Ir₁₂CrTi₃ [P4/mmm] / r²SCAN / formation energy per atom -0.64 eV per atom
WNi2Pt [I-4m2] / r²SCAN / volume 12.8 Å³/atom
InHgBr [P4/nmm] / r2SCAN+rVV10 / Hg 5d orbital occupancy per atom 10 / E_F-referenced center of mass of the occupied Hg 5d partial DOS -7.01 eV / In 5s orbital occupancy per atom 1.9 / E_F-referenced center of mass of the occupied In 5s partial DOS -3.85 eV / In 5p orbital occupancy per atom 1.2 / Br 4p orbital occupancy per atom 5.3
PtZr₂Hf [Imm2] / r²SCAN / CIELAB lightness L* 81 / a* (CIELAB colour) 2 / yellowness (b*) 4 / colour coordinate C* (CIELAB) 4
Sr3LaY3Te8 [R-3m] / r2SCAN+rVV10 / DOS(E_F) 0.32 per eV per atom
Ir₂La₂Si [C2/c] / r²SCAN / Si 3p orbital occupancy per atom 2.7 / E_F-referenced center of mass of the occupied Si 3p partial DOS -3.62 eV
Ti3Co2 [P4/mmm] / r²SCAN / Ti 3d contribution to N(E_F) in states per eV per Ti atom 0.83 / Co 3d contribution to N(E_F) in states per eV per Co atom 0.23
CrZr₂Si₂ [P4/mbm] / r²SCAN / minimum Si–Si interatomic distance 2.43 Å / minimum Cr–Si interatomic distance 2.57 Å / minimum Zr–Si interatomic distance 2.70 Å
Ga₄In₅Cd [P4/mmm] / r²SCAN / DOS(E_F) 0.36 per eV per atom
Sn₃AlNi₄La₂ [P4̄m2] / r²SCAN / DOS at E_F with SOC 0.70 per eV per atom
VNi2Al3 [P4/mmm] / r²SCAN / EFG tensor eigenvalue V_zz for V 1.39 ×10²¹ V/m² / quadrupole asymmetry parameter for vanadium 0.00 / magnitude of C_Q(V) 1.75 MHz / highest ν_NQR(V) 0.376 MHz / EFG tensor eigenvalue V_zz for Ni 1.55 ×10²¹ V/m² / quadrupole asymmetry parameter for nickel 0.00
Ga₂Nb₃ZrC₂ [P3m1] / r²SCAN / avg. Bader vol. (Zr) 13.6 Å^3 / avg. Bader vol. (Nb) 13.9 Å^3 / avg. Bader vol. (Ga) 20.5 Å^3 / avg. Bader vol. (C) 11.9 Å^3
SnCu₂Y₅ [I4/mcm] / r²SCAN / Sn 5p orbital occupancy per atom 3.3 / E_F-referenced center of mass of the occupied Sn 5p partial DOS -2.10 eV
Ru₃LuB₂ [P6/mmm] / r²SCAN / magnitude of C_Q(Ru) 76.0 MHz / highest ν_NQR(Ru) 21.0 MHz / EFG tensor eigenvalue V_zz for B -0.21 ×10²¹ V/m² / quadrupole asymmetry parameter for boron 0.00 / magnitude of C_Q(B) 0.203 MHz / highest ν_NQR(B) 0.102 MHz
ZnCuHf₂ [Amm2] / r²SCAN / hyperbolic spectral bandwidth Δ(ħω) 0.00 eV / mean interband ε″ (800–2500 nm) 35
BaSrBiFeO6 [F-43m] / r2SCAN+U / average net Bader charge per Ba atom 1.58 e / average net Bader charge per Sr atom 1.65 e / average net Bader charge per Bi atom 2.56 e / average net Bader charge per Fe atom 1.96 e / average net Bader charge per O atom -1.29 e
Ga₅Rh₆V [Cmmm] / r²SCAN / V 3d contribution to N(E_F) in states per eV per V atom 0.72 / Rh 4d contribution to N(E_F) in states per eV per Rh atom 0.37 / Ga 4s contribution to N(E_F) in states per eV per Ga atom 0.014 / Ga 4p contribution to N(E_F) in states per eV per Ga atom 0.13
RuCu5Zn6 [Immm] / r²SCAN / EFG tensor eigenvalue V_zz for Ru -2.72 ×10²¹ V/m² / quadrupole asymmetry parameter for ruthenium 0.61 / magnitude of C_Q(Ru) 30.2 MHz / highest ν_NQR(Ru) 8.53 MHz
Sr₂GeS₄ [P2₁/m] / r2SCAN+rVV10 / b-axis hole effective mass 0.32 m₀ / valence-band hole effective mass at an angle of 3° to the reciprocal axis a* 3.0 m₀ / hole effective mass m_h* at 3° from [001] 7.4 m₀
ZnAgPtPd [P4mm] / r²SCAN / elastic modulus c11 232 GPa / elastic modulus c12 106 GPa / elastic modulus c13 149 GPa / elastic modulus c33 182 GPa / elastic modulus c44 76.7 GPa / elastic modulus c66 51.8 GPa
Sc2PtZn2 [Cmmm] / r²SCAN / reflectivity for light of wavelength 450 nm 38 % / reflectivity for light of wavelength 550 nm 49 % / reflectivity for light of wavelength 633 nm 57 % / reflectivity for light of wavelength 650 nm 59 %
BiGdI₆ [C2] / r2SCAN+rVV10 / abs(m_spin) on Gd (SOC) 6.98 μ_B / net μ_spin (SOC) 6.98 μB per formula unit
Ba₆P₂NSe [P2₁/c] / r2SCAN+rVV10 / magnetic moment per atom 0.10 μB/atom
PtRhO4 [P2/m] / r²SCAN / (ρλ)_max (worst transport axis) 37.5 ×10⁻¹⁶ Ω m² / transport spin polarization -99 %